Calculated properties

formula  space group  system  method  remark  result  lab value
Cs₂SnI₆ double perovskite  -  (001)-plane biaxial strain: +0.75%  GGA-PBEsol  without LO-TO splitting  highest zone-center phonon frequency 158 cm-1  -
Mn₂CoNi  Pmmm  (001)-plane biaxial strain: -1%  GGA-PBEsol  -  net magnetic moment 0.00 μB/atom  -
MgCdZn₂O₄  P3m1  -  PBE0@PBE  -  calculated band gap 2.68 eV  -
galena (PbS)  Fm-3m  -  optB88-vdW  -  calculated smallest direct gap 0.615 eV  smallest direct gap = 0.41 eV (rocksalt, 300 K)
Al₃Co  Imm2  -  DFT-LDA  -  density of states within about 0.2 eV of the Fermi level 0.347 states/eV per atom; mean Fermi velocity 4.562 10⁵ m/s  -
InAlPAs  Pm  uniaxial [010] strain of +1.5%  r²SCAN  -  lattice constant a 7.047 Å; lattice constant b 4.147 Å; lattice constant c 9.998 Å; density 4.223 g/cm³; mean distance to the nearest neighbour 2.460 Å; shortest distance from P to its first shell of neighbours 2.374 Å  -
Au₃CuNi₂Sn₂  Amm2  uniaxial [100] strain of -3.6%  GGA-PBEsol  -  lattice constant a 3.945 Å; lattice constant b 5.724 Å; lattice constant c 11.53 Å; density 12.87 g/cm³; mean distance to the nearest neighbour 2.570 Å; shortest distance from Sn to its first shell of neighbours 2.560 Å  -
CdZnCl₄  I4̄  (100)-plane biaxial strain: -1%  GGA-PBEsol  -  volume 27.6 Å³/atom  -
AlGaP₂  P3m1  (0001)-plane biaxial strain: +1%  GGA-PBE  -  volume 21.2 Å³/atom  -
TaNbO₅  P2/m  -  GGA-PBE  -  volume 17.8 Å³/atom  -
ScNbCo2Bi2  R3m  -  GGA-PBE  -  calculated band gap 0.89 eV  -
Pb₃S₂Te  I4/mmm  uniaxial [001] strain of -1.5%  r2SCAN+rVV10  -  energy relative to the unstrained cell 2.869 meV/atom; uniaxial stress, positive in tension -2.179 GPa  -
MoNiP₂  P3̄m1  (0001)-plane biaxial strain: -1.6%  MACE-MPA-0 (machine-learned potential)  -  energy relative to the unstrained cell 5.176 meV/atom; mean in-plane stress, positive in tension -3.933 GPa  -
LiZrS₂  R3m  -  GGA-PBE  -  formation energy -1.53 eV/atom  -
Cd₃Zn₃S₅Te  P3m1  -  Stillinger-Weber (force field)  -  volume 23.7 Å³/atom  -
Li₂GeWO₆  P4/m  -  GGA-PBEsol  -  formation energy -1.98 eV/atom  -